Calculated properties

Q: What does PBEsol give for ordered Hf₀.₂₅Zr₀.₇₅N(110) surface (space group P4/mmm) (4.5 Å thick film)?
A: The work function φ is 2.8 eV.

Task: estimate the HSE06 result for Mg₃Pd₄Al₂(0001) surface (space group P-3m1) (8.4 Å thick film).
Answer: theoretical VBM–CBM gap 0.0 eV

Task: estimate the HSE06 result for LaYRhCu (space group F-43m).
Answer: mean density of states in a window of roughly ±0.2 eV centred on E_F 0.556 states/eV per atom and average band velocity magnitude at E_F 6.367 10⁵ m/s

Task: estimate the optB86b-vdW result for a neutral N interstitial in Mg2FeO4 (space group I41/amd) (28-atom cell, from the pure elements) (remark: doubtful: it includes the strain energy of another functional's geometry).
Answer: defect formation energy 2.7 eV